Sr2Bi2O7 (Imma), (010)-plane biaxial strain: -1% by M08-SO → calculated bandgap 4.1 eV
HfFeIrIn (F-43m) by HSE06 (remark: doubtful) → calculated bandgap 0.8 eV
LaBrClI (Pm), [100]–[010] shear strain: +2.25% by r2SCAN+SOC → calculated bandgap 2.7 eV
Li2CaBr4 (C2/m) by r2SCAN+D3(BJ)-ATM → calculated bandgap 5.4 eV
GaAl3PSb3 (Cm) by LDA → calculated bandgap 0.5 eV
NaYSeTe (I212121) by HSEsol → calculated bandgap 3.0 eV
V3Mo2 (I4/mmm), fixed Ti3Mo2 cell by r2SCAN → calculated bandgap 0.0 eV
Ru2Si (Fm-3m), at 4 GPa by HSE06 → calculated bandgap 0.0 eV
ordered In0.5Ga0.5SeI (P1) by LDA → calculated bandgap 1.0 eV
LiZnPO4 (I-4), +1% uniaxial strain along [100] by optB88-vdW+U → calculated bandgap 4.8 eV
8H-zinc sulfide by HSE06 → calculated bandgap 3.3 eV; vs measured: band gap 3.83 eV (8H)
BeCdZn2Te4 (Cm) by DD-RSH-CAM → calculated bandgap 2.6 eV
BaCa2As2 (P-3m1) by ωB97X → calculated bandgap 6.2 eV
YRhTe (F-43m) by TM → calculated bandgap 0.5 eV
Mg2ZnBN3 (P63/mmc) by AM05 → calculated bandgap 1.0 eV
SrB2C2 (I4/mcm), on the lattice of CaB2C2 by r2SCAN → calculated bandgap 0.3 eV